{"compound": "CeTh3O8", "space_group": "R-3m, No. 166", "method": "DFT-HSE06", "theoretical smallest direct band-gap energy E_g,dir [eV]": 3.74, "theoretical E_g^SOC [eV]": 3.53, "crystallographic density D_x [g/cm^3]": 9.43, "energy above the lowest-energy combination of other phases [meV/atom]": 7}
{"compound": "RaZr2O5", "space_group": "C2/m, No. 12", "method": "DFT-HSE06", "theoretical smallest direct band-gap energy E_g,dir [eV]": 4.93, "theoretical E_g^SOC [eV]": 4.58}
{"compound": "Sr3Si2As4", "space_group": "C2/c, No. 15", "method": "DFT-HSE06", "theoretical smallest direct band-gap energy E_g,dir [eV]": 1.54}
{"compound": "CrO3", "space_group": "Ama2", "measured": "optical gap = 2.0 eV (crystalline), density = 2.81 g/cm³ (orthorhombic)", "method": "HSE06+D3", "theoretical smallest direct band-gap energy E_g,dir [eV]": 3.78, "crystallographic density D_x [g/cm^3]": 2.92, "energy above the lowest-energy combination of other phases [meV/atom]": 219}
{"compound": "La4MgSi3O13", "space_group": "P6_3, No. 173", "method": "DFT-HSE06", "theoretical smallest direct band-gap energy E_g,dir [eV]": 6.37, "theoretical E_g^SOC [eV]": 6.35}
{"compound": "Cs2ZrO3", "space_group": "Cmcm, No. 63", "method": "DFT-HSE06", "theoretical smallest direct band-gap energy E_g,dir [eV]": 5.40}
{"compound": "Cd5Te4S", "space_group": "I-4, No. 82", "method": "DFT-HSE06", "theoretical smallest direct band-gap energy E_g,dir [eV]": 1.58}
{"compound": "SnH6S2Cl6", "space_group": "P2_13, No. 198", "method": "DFT-HSE06", "theoretical smallest direct band-gap energy E_g,dir [eV]": 3.87}